Task: estimate the r²SCAN and r²SCAN+rVV10 result for BaCaMgAs2 in Cmc2_1 (remark: signs depend on the cell's orientation).
Answer: linear electro-optic coefficient r33 3.65 pm/V, linear electro-optic coefficient r23 -1.03 pm/V, linear electro-optic coefficient r42 -1.01 pm/V, linear electro-optic coefficient r13 -0.52 pm/V and linear electro-optic coefficient r51 0.24 pm/V

Q: What does r²SCAN and r²SCAN+rVV10 give for zinc telluride in P6_422 (remark: signs depend on the cell's orientation)?
A: The linear electro-optic coefficient r41 is 0.38 pm/V.